r2SCAN run on the Σ19 (532)[-111] symmetric tilt grain boundary in bcc Mo (remark: not checked against measurements) finished: work of separation into two free surfaces = 4.68 J/m^2
harmonic transition-state theory on optB88-vdW//rev-vdW-DF2 run on surface step Ti(C2H5)Cl3* + H* ⟶ TiCl3* + C2H6* on Al3Ti(110) terminated by Al (remark: the same calculation in rev-vdW-DF2 missed its lab check on barriers) finished: log₁₀(k1/s⁻¹), forward step, per site with θ = 1 for each adsorbed reactant, T = 200 °C = 4.8, log₁₀(k1/s⁻¹), forward step, per site with θ = 1 for each adsorbed reactant, T = 300 °C = 6.4, log₁₀(k1/s⁻¹), forward step, per site with θ = 1 for each adsorbed reactant, T = 400 °C = 7.5, log10(k_rev/s⁻¹) at 300 °C, per site at unit coverages = 2.3
detailed balance with unit sticking on r2SCAN+rVV10//rev-vdW-DF2 run on Rh(211) with adsorbed cyclo-CH2CH2CH2CHCH (remark: the same calculation in rev-vdW-DF2 missed its lab check on binding energies; the slab's lower magnetic state isn't used) finished: log10 k_des (s⁻¹) at 200 °C = -5.6, log10 k_des (s⁻¹) at 300 °C = -1.7, log10 k_des (s⁻¹) at 400 °C = 1.1
HSE06 on r2SCAN geometries run on amorphous InGaZnO4 of low density (5.53 g/cm³), O atom (neighbours Ga at 1.89 Å (which has 4 O), Ga at 1.90 Å (4 O), Ga at 1.97 Å (4 O); 3.83 Å from the defect) at an O vacancy (charge +2; the missing O was bonded to 2 In and 1 Ga; nearest metals In at 2.5 Å, Ga at 3.0 Å, In at 3.0 Å, Zn at 3.1 Å and In at 3.3 Å) (remark: such values missed their lab check; a learned potential made the glass) finished: ¹⁷O quadrupole coupling C_Q (eQV_zz/h) = 6.07 MHz, quadrupolar asymmetry = 0.09
harmonic transition-state theory on optB88-vdW//rev-vdW-DF2 run on splitting of C2H5* into CH3* and CH2* on the NbSi2(10-12) surface with silicon as the outermost layer (remark: the same calculation in rev-vdW-DF2 missed its lab check on barriers; the surface itself rearranges) finished: log10(k1/s⁻¹), forward step, T = 200 °C = -6.1, log10(k1/s⁻¹), forward step, T = 300 °C = -2.7, log10(k1/s⁻¹), forward step, T = 400 °C = -0.3, log10(k_rev/s⁻¹) at 300 °C, per site at unit coverages = -4.4
ωB97M-V//ωB97X-D3(BJ) run on gas-phase dissociation SH(OMe) → S(OMe) + H (remark: not checked against measurements) finished: bond cleavage energy at 0 K = 3.25 eV
RPBE//rev-vdW-DF2 run on splitting of CH2CN(CH2)CH2* into CH2CNCH2* and CH2* on the NiSi2(111) surface with silicon as the outermost layer (remark: not checked against measurements) finished: reaction energy relative to isolated adsorbed species, without coadsorbate interactions = 0.64 eV
r2SCAN+rVV10 run on one Br atom on free-standing monolayer h-BN with a divacancy (remark: bonds of the sheet break open; only between two bound sites, not for getting free; leaving the opening costs more) finished: zero-point correction to the barrier to pass through the sheet from where it lands = 0.00 eV
rev-vdW-DF2//r2SCAN+rVV10 run on clean (110) surface of tungsten, reaction Hf(NMe2)4 → C8H23HfN4* + H* (by C-H scission; Hf(NMe2)4 = tetrakis(dimethylamido)hafnium) at a full inhibitor layer of HCOOH (bound by HCOOH → CHO2* + ½ H2; 7.4 per nm²), less one molecule per cell,, 1.48 nm² of surface per supercell (remark: not checked against measurements) finished: apparent barrier (transition state vs. separated reactants) = 0.34 eV, energy barrier with respect to the adsorbed state = 1.08 eV, increase in TS energy caused by the inhibitor, relative to the uninhibited surface, each at its best site = 3.38 eV, energy of the adsorbed products relative to the separated reactants = 0.11 eV
a collision-limit estimate on r2SCAN-D4//PBE0-D3(BJ) run on gas-phase reaction [MgEt2]2 → 2 MgEt2 (remark: not checked against measurements) finished: maximum possible log10 k∞ at 200 °C, k∞ in s⁻¹ = 5.4, maximum possible log10 k∞ at 300 °C, k∞ in s⁻¹ = 7.8, maximum possible log10 k∞ at 400 °C, k∞ in s⁻¹ = 9.5
optB88-vdW//rev-vdW-DF2 run on the reaction cyclo[CH(SiCl)CHCHCHCH]* → cyclo[CH(Si)CHCHCHCH]* + Cl* on Si-terminated C54-TiSi2(111) (remark: the same calculation in rev-vdW-DF2 missed its lab check) finished: barrier height from the adsorbed reactant to the transition state = 0.72 eV
HSE06 run on β-silicon nitride, Mn_Si center, charge 0, spin 3/2, about Cs symmetry, nucleus: N with 2 Si at 1.72 Å and 1 Mn at 1.83 Å, 1.83 Å from the atom with the most spin finished: ¹⁴N principal hyperfine coupling constant (smallest in magnitude) = -0.53 MHz, intermediate-magnitude principal value of the ¹⁴N hyperfine tensor = -4.66 MHz, ¹⁴N HFC tensor principal value of greatest magnitude = -8.54 MHz, core-polarization contribution to the ¹⁴N isotropic hyperfine coupling constant = 0.15 MHz